Simulation summary

r²SCAN gives the Ag-Cu compound AgCu (space group P21/m, #11) (+1.5% uniaxial deformation along [001]) a DOS within ~0.2 eV of E_F of 0.292 states/eV per atom, an energy difference ΔE with respect to the unstrained lattice of 0.941 meV per atom and a uniaxial stress σ (positive in tension) of 1.282 GPa.

r²SCAN gives HfCa3GeO7 (space group I4mm, #107) (with the lattice vectors of Sr3HfGeO7) an average nearest-neighbor distance of 2.084 Å and an average first-shell bond length around the Ca site of 2.763 Å.

rVV10 predicts that vanadium selenide (V5Se2) (space group I4/mmm, #139) (with the lattice vectors of Nb5Se2) has a DOS within ~0.2 eV of E_F of 1.269 states/eV per atom.

SCAN gives the Ir-Sn compound IrSn (space group Pm-3m, #221) (remark: doubtful: it includes the strain energy of another functional's geometry) a relative energy vs. the Cmcm polymorph of 488.7 meV per atom.

GGA-PBEsol predicts that KGaSiS4 (space group C2) has a calculated band-gap energy of 2.84 eV.

rSCAN predicts that the Ta-Nb-W compound TaNbW2 (space group Pmmm, #47) ((001) biaxial strain, ε_∥ = +3%, ε_⊥ = 0) has a DOS within ~0.2 eV of E_F of 0.794 states/eV per atom and a ⟨v_F⟩ of 6.004 10⁵ m/s.

MACE-MPA-0 (machine-learned potential) gives strontium aluminum phosphide (SrAl2P2) (space group P63/mmc, #194) a K_0 of 69 GPa.

r2SCAN+D3(BJ) predicts that C3H5N9 (space group P-1, #2) (under an applied pressure of 4.5 GPa) has an electron effective mass m* of 1.69 m₀.

HSE06+D3(BJ) predicts that C4H10N2S4 (space group P21/c) (at 2 GPa) has a calculated smallest valence-to-conduction band gap at the same k-point of 1.428 eV.

vdW-DF3-opt1 gives platinum germanide (Pt2Ge3) (space group P-3m1, #164) a DOS within ~0.2 eV of E_F of 0.472 states/eV per atom.

WC+SOC predicts that Au2AlBSe4 (space group I-4) has a calculated band-gap energy of 0.16 eV.

r²SCAN predicts that Co4Sc3LaGe2Si2 (space group I4mm, #107) has a DOS within ~0.4 eV of E_F of 0.668 states/eV per atom.

MACE-MPA-0 (machine-learned potential) gives hafnium vanadium antimonide (Hf6VSb2) (space group P-62m, #189) (under an applied pressure of 6 GPa) an average volume per atom of 20.1 Å³ per atom.

GGA-PBEsol predicts that calcium titanium chloride (CaTiCl6) (space group R-3, #148) has a K_0 of 20 GPa.

GGA-PBEsol gives Cd3BeSeTe3 (space group Amm2, #38) a mass density of 5.700 g/cc, an average nearest-neighbor distance of 2.545 Å, a unit-cell parameter a of 4.340 Å, a unit cell dimension b of 8.731 Å, a c-axis lattice parameter of 12.42 Å and an average Cd-site bond length (4 nearest neighbors) of 2.740 Å.

HSE gives Ag2GeO3 (space group Cc, #9) a calculated band-gap energy of 1.88 eV. Experimentally, Ag2GeO3 (phase not stated) has a band gap of 1.8 eV.